orthorhombic perovskite BaTiO3 by vdW-DF-C09 => calculated largest spacing between adjacent energy levels near the Fermi level 2.125 eV, calculated E_LUMO − E_HOMO 2.125 eV; vs observed: BaTiO3 (perovskite, P4mm): band gap 3.3 eV (approximate)